Calculated properties

hybrid DFT (HSE06) gives Al5As2Sb3 (R-3m) (-2% biaxial strain in the (11-20) plane) a calculated E$_{gap}$ of 0.00 eV.

DFT (r2SCAN) predicts that Zn4TaPN6 (Cm) (remark: without LO-TO splitting) has a maximum zone-center phonon frequency (no LO-TO splitting) of 901 cm-1.